Calculated properties

According to HSE06, TiIn in P21/m, monoclinic (remark: doubtful) has a mean Fermi velocity of 3.554 10⁵ m/s.
At the r²SCAN level, CuZrSe2 in P-3m1, trigonal (cell parameters taken from LiZrSe2) shows a resistivity times mean free path, ρλ (in the basal plane) of 12.52 10⁻¹⁶ Ω m² and a resistivity times mean free path, ρλ (along c) of 91.68 10⁻¹⁶ Ω m².
According to LDA, AlPdGa in P-6m2, hexagonal has a density of states within about 0.2 eV of the Fermi level of 0.361 states/eV per atom and a mean Fermi velocity of 6.896 10⁵ m/s.
According to SCAN+rVV10, MoTaAlC in P-6m2, hexagonal (remark: doubtful: it includes the strain energy of another functional's geometry) has a formation energy of -0.35 eV per atom.
According to PET-OMAD-S (machine-learned potential), sphalerite-type CdSe (+1.2% isotropic strain within the (110) plane) has an energy relative to the unstrained cell of 1.969 meV/atom and a mean in-plane stress, positive in tension of 0.922 GPa.
At the PBEsol level, HfNb2Al in P4/mmm shows an elastic constant C13 of 92.62 GPa, an elastic constant C33 of 234.4 GPa, an elastic constant C44 of 76.89 GPa, a Drude plasma energy (mean over directions) of 4.211 eV, a Drude plasma energy (in the basal plane) of 4.174 eV and a Drude plasma energy (along c) of 4.285 eV.
According to r²SCAN+D3(BJ), I8BrCl3 in P1 (-2.25% biaxial strain in the (100) plane) has an energy relative to the unstrained cell of 2.152 meV/atom and a mean in-plane stress, positive in tension of -0.405 GPa.
At the LDA level, Ca3AsBrCl2 in P4/mmm shows a hole mass (harmonic mean over directions) of 0.365 m_e.
According to PET-MAD-S 1.6+D3(BJ) (machine-learned potential), BSF in P21/m, monoclinic (remark: without LO-TO splitting) has a highest zone-center phonon frequency of 1225 cm⁻¹.
According to HSE06, BaSbAsO6 in P312, trigonal (at p = 8 GPa) has a lattice constant a of 5.040 Å, a lattice constant c of 5.582 Å, a density of 5.815 g/cm³, a mean distance to the nearest neighbour of 1.926 Å, a shortest distance from O to its first shell of neighbours of 1.824 Å and a longest distance from O to its first shell of neighbours of 1.962 Å.
At the PBEsol level, Sc2PO in R-3m, rhombohedral shows a formation energy of -2.18 eV per atom.
According to PBEsol, half-Heusler ScPtSb in F-43m has a lowest optical phonon at the zone centre (negative if imaginary) of 158.0 cm⁻¹, a mean lattice thermal conductivity at 300 K of 13.20 W/(m K) and a mean lattice thermal conductivity at 300 K with a single isotope of each element of 13.29 W/(m K).
According to N12, In3BN3P in P3m1 (-1% biaxial strain in the (11-20) plane) has a volume of 14.4 Å³ per atom.
At the HISS level, NbMo4Si in Amm2, orthorhombic (+2% strain applied along the [001] axis) shows a volume of 15.3 Å³ per atom.
According to PBEsol, MgTiZn2 in Fm-3m, cubic has a density of states within about 0.2 eV of the Fermi level of 0.519 states/eV per atom, a mean Fermi velocity of 3.422 10⁵ m/s, a shear modulus (Hill average) of 52.96 GPa, a Young's modulus (Hill average) of 133.1 GPa, an elastic constant C11 of 128.2 GPa and an elastic constant C12 of 72.41 GPa.
According to LDA, ordered GeS0.2Se0.2Te0.6 in Cm, monoclinic has a volume of 23.7 Å³ per atom.